CsRb2MgBr5 (Immm); DFT-r2SCAN; calculated E_g 4.49 eV
Pb₅C₄Ge (I-4m2, no. 119), (001) biaxial strain, ε = +1%; TPSS; calculated E_g 0.00 eV
ZnTiF6 (Fm-3m), +1.5% biaxial strain in the (001) plane; DFT-HSE06; calculated E_g 6.66 eV
KLiCdO₂ (potassium lithium cadmium oxide) (P3m1, no. 156); MVS; calculated E_g 2.03 eV
Ba2SSe (R-3m), -2.4% uniaxial strain along [0001]; N12-SX; calculated E_g 3.02 eV
Y₂CuTe (yttrium copper telluride) (R3m, no. 160), at the lattice parameters of Y₂PdTe; HSE12; calculated E_g 0.00 eV
Ba₃SrTa₂O₉ (barium strontium tantalum oxide) (P-3m1, no. 164); HSE12s; calculated E_g 5.20 eV
gamma-Ge₂SiN₄, (111) biaxial strain, ε = +1%; DFT-r2SCAN; calculated E_g 2.12 eV
beta-Ge3N4 (P63/m), -3% biaxial strain in the (10-10) plane; evGW0@r²SCAN; calculated E_g 4.43 eV
MgHg2ZnSe4 (R3m), +2.4% uniaxial strain along [0001], other dimensions held; HISS+SOC; calculated E_g 1.09 eV
Ga4Al3P7 (R3m), on the lattice of Ga4Al3As7; DFT-HSE06; calculated E_g 2.12 eV
Ag₂SiS₃ (Cc, no. 9), at 2 GPa; r²SCANh; calculated E_g 2.59 eV
Cs-Rb-Au compound CsRb₂Au₃ (P4/mmm, no. 123); DFT-HSE06; calculated E_g 0.58 eV
cadmium selenogallate (P-42m, no. 111); DD-r²SCANH; calculated E_g 2.28 eV [experimental value: CdGa2Se4 (defect chalcopyrite, I-4): band gap 2.43 eV (298 K)]
GaB₃As₃Sb (P3m1, no. 156); B3LYP; calculated E_g 1.21 eV
LaMoN2 (P4/mmm); r²SCAN+SOC; calculated E_g 0.00 eV
Ta2Pd (P4/nmm), +1.5% shear strain between [001] and [100]; DFT-HSE06; calculated E_g 0.00 eV
ScInSe₂ (scandium indium selenide) (P6₃/mmc, no. 194), under biaxial strain of +2% in the (0001) plane, other dimensions fixed; GW (G₀W₀@HSE06); calculated E_g 0.67 eV
Cu-Sn-Bi compound CuSnBi (P6₃mc, no. 186); DFT-HSE06; calculated E_g 0.00 eV
LuAlSi (lutetium aluminum silicide) (Cmcm, no. 63); DFT-PBEsol; calculated E_g 0.00 eV
Ca-Ag-La compound CaAg₂La (Fm-3m, no. 225); HISS; calculated E_g 0.00 eV
epsilon-cobalt monosilicide, uniaxially strained by +2.4% along [110], zero transverse strain; DFT (LDA); calculated E_g 0.00 eV
CaLaGaSi (Amm2); DFT-r2SCAN; calculated E_g 0.00 eV
Mg-Zr-Ir compound Mg₃ZrIr₄ (Im-3m, no. 229); HISS+SOC; calculated E_g 0.00 eV
dicadmium stannate (Pbam, no. 55), uniaxial strain ε = +1.5% along [001]; evGW@r²SCAN; calculated E_g 1.93 eV
ZnAl₂SnN₄ (zinc aluminum tin nitride) (I-4, no. 82); DFT-HSE06; calculated E_g 3.03 eV
W-Mo-Ir-Pt compound WMoIrPt (Pmmm, no. 47); TM; calculated E_g 0.00 eV
SnSiGe2 (Pm); DFT (LDA); calculated E_g 0.00 eV
TaMoSe2Te2 (P3m1), -1.6% biaxial strain in the (0001) plane; DFT-HSE06; calculated E_g 0.00 eV
ordered Mg₀.₅Hg₀.₅O (Pmmn, no. 59); DFT-HSE06; calculated E_g 0.66 eV
palladium(IV) fluoride (I4₁md, no. 109); DFT-HSE06; calculated E_g 2.94 eV
Ag3CuAl2 (Pm); DFT-HSE06; calculated E_g 0.00 eV